Simulation summary

## Nd-substituted polar orthorhombic ZrO2 with Nd on 6.25% of cation sites and 1.56% of the O sites vacant to compensate it, (111) film with ε_xx = ε_yy = +2% in the film plane, one Zr30Nd2O63 SQS supercell, homogeneous reversal via space group Pbcm, O atoms traversing the cation planes
LDA results
remark: not checked against measurements
switching barrier: 140.9 meV per formula unit
energy of the reversed state relative to the start, with the dopants left in place: -1.9 meV per formula unit
spontaneous polarization (half the charge switched along c): 70.1 μC/cm²